First-principles data

Crystal & Symmetry & System & Theory & Remark & Result \\
\hline
α-cristobalite SiO2(101) with 4.9 single silanols per nm² & - & reaction O-HfBr3* + H2O + H2O → O-HfBr2(OH)* + HBr + H2O (co-reactant's ligand exchange; following O-H* + HfBr4 → O-HfBr3* + HBr; the grafted Hf is bonded to one O and one OH of the surface), 1.63 nm² cell & rev-vdW-DF2//r2SCAN+rVV10 & r2SCAN+rVV10 missed its lab check on barriers; a lower path may exist; the products lie above the transition state; the saddle covers only part of the step & activation barrier relative to the adsorbed state 1.13 eV; transition state energy with respect to the isolated reactants -0.55 eV; overall reaction barrier, maximum energy rise from any state to a subsequent state, including product desorption 1.86 eV \\
a-InGaZnO (In:Ga:Zn = 4:2:3) & - & random atom, defect-free & HSE06 ΔSCF on r2SCAN geometries & not checked against measurements; a learned potential made the glass & ΔEB(Ga 2p) relative to the Ga average in the defect-free film (mean of 12 sites) -0.08 eV; shift in Ga 2p core-electron binding energy (ΔCEBE) from the Ga average of the film without defects, minimum of 12 sites -0.61 eV; Ga 2p BE shift vs. the defect-free film's Ga mean (highest of 12 sites) 0.30 eV; site-to-site variation (1σ) in the Ga 2p core-level shift across 12 sites 0.26 eV; average Ga 2p binding energy shift of the 9 Ga atoms coordinated by 4 O, with respect to the Ga average in the defect-free film -0.10 eV; average Ga 2p binding energy shift of the 3 Ga atoms coordinated by 5 O, with respect to the Ga average in the defect-free film -0.01 eV \\
gaseous TaF4(OH2) & - & name: aquatetrafluorotantalum & ωB97M-V//ωB97X-D3(BJ) & not checked against measurements & adiabatic electron affinity (anion is a weakly bound complex of fragments) 1.71 eV \\
TiNF3* + H* -> TiNF2* + HF* on N/Ti-terminated TiN (100) & - & - & optB88-vdW//rev-vdW-DF2 & the same calculation in rev-vdW-DF2 missed its lab check; freeing the products takes more than this barrier; a reactant or product has no intact minimum & barrier height from the separately adsorbed reactants 1.70 eV \\
the gas-phase dissociative ionization e⁻ + SiMe(CF3) → Si(CF3)⁺ (rearranged) + CH3 + 2 e⁻ & - & - & B2GP-PLYP-D3(BJ)//ωB97X-D3(BJ) & not checked against measurements & thermochemical threshold at 0 K 9.74 eV \\
Ru-substituted Al3Sc(111) (one Al replaced in the terminating Al/Sc plane) & - & Ru relaxes off the site & rev-vdW-DF2 & this method missed its lab check on pure metals & substitutional formation energy E_form (Ru supplied by solid ruthenium, Al removed to solid aluminum) 0.36 eV; E_seg (vs. equivalent site 4.9 Å deep, negative when this site is preferred) 0.44 eV \\
CC(O)O(ads) → CO2(ads) + C(ads) on Ir(211) & - & - & r2SCAN+rVV10//rev-vdW-DF2 & not checked against measurements & reaction energy relative to isolated adsorbed species, without coadsorbate interactions -0.02 eV \\
breaking of the Si-N bond by HF2⁻(aq) in SiN_x modeled as the cluster Si(OH)F2-NHSiH3 & - & 3 further explicit waters, etchant at 1 mol/L, associative path & LC-ωPBE-D3(BJ)/SMD//B3LYP-D4 & this method missed its lab check & free energy of the pre-reaction complex with respect to the isolated reactants at 25 °C 14.2 kJ/mol; Gibbs energy of activation Δ‡G for TS1 measured from the isolated reactants (formation of the Si-F bond, 25 °C) 29.3 kJ/mol; relative free energy ΔG of the adduct IM1 at 25 °C (separated reactants taken as zero) 2.5 kJ/mol; relative Gibbs energy of TS2 (hydrogen transfer, 25 °C, separated reactants as zero) 8.4 kJ/mol; Gibbs energy ΔG of the 2nd intermediate (addition complex) relative to the infinitely separated reactants at 25 °C -5.1 kJ/mol; ΔG of the product complex vs. separated reactants (25 °C) -39.2 kJ/mol \\
gaseous BrCN⁺ & - & doublet, cation of: cyanogen bromide & ωB97X-D3(BJ) & - & zero point energy (ZPE) 0.209 eV \\
zinc-blende InAs & F-43m & Er on In's site, neutral & r2SCAN + T-matrix and Boltzmann transport & this method missed its lab check; the host's gap nearly or wholly closes in this functional & defect concentration giving ΔκL/κL,0 = −10% at 300 K 7.2e+18 cm⁻³; defect concentration giving ΔκL/κL,0 = −50% at 300 K 1.6e+20 cm⁻³ \\
Si(100)-(2×1), with one H on each dimer atom versus methylated amorphous SiO2 (a model of SiOCH), with 2.8 Si-CH3 and 1.4 OH per nm² & - & initial uptake of Si2Cl6 with no inhibitor, precursor at 10 Pa & transition-state theory on HSE06-D3(BJ)//r2SCAN+rVV10 (no better than guessing on published processes) & r2SCAN+rVV10 missed its lab check on sticking probabilities; first steps on ideal surfaces, not a film's selectivity; one patch of a glass that a learned potential made; the limits are for a further step that takes 1 s or no time; the slab may have a lower form; this approach missed its lab check on selectivity & lower bound for the base-10 logarithm of the ratio of uptake rates on H-passivated Si versus SiOCH at 250 °C -8.2; lower bound for the base-10 logarithm of the ratio of uptake rates on H-passivated Si versus SiOCH at 400 °C -6.1; lower bound for the base-10 logarithm of the ratio of uptake rates on H-passivated Si versus SiOCH at 550 °C -4.7; upper limit at 250 °C of log10(uptake rate on H-terminated Si / uptake rate on SiOCH) -5.1; upper limit at 400 °C of log10(uptake rate on H-terminated Si / uptake rate on SiOCH) -3.7; upper limit at 550 °C of log10(uptake rate on H-terminated Si / uptake rate on SiOCH) -2.7 \\
gaseous Al(nBu)Cl2 & - & name: butyldichloroaluminium & CCSD(T)//ωB97X-D3(BJ) & not checked against measurements & AEA 0.82 eV; VDE (anion) 1.94 eV \\